Simulation summary

We ran r²SCAN+rVV10 on rubidium terbium cadmium telluride (RbTbCdTe₃) [#63] and found that its average volume of rubidium atoms by Bader partitioning is 29.3 Å3, its average volume of terbium atoms by Bader partitioning is 18.4 Å3, its average volume of cadmium atoms by Bader partitioning is 22.1 Å3 and its average volume of tellurium atoms by Bader partitioning is 47.1 Å3.
When calcium lanthanum bismuth oxide (Ca₂LaBiO₆) [#14] is calculated with r2SCAN, the average volume of calcium atoms by Bader partitioning is 12.4 Å3, the average volume of lanthanum atoms by Bader partitioning is 18.6 Å3, the average volume of bismuth atoms by Bader partitioning is 12.6 Å3 and the average volume of oxygen atoms by Bader partitioning is 15.3 Å3.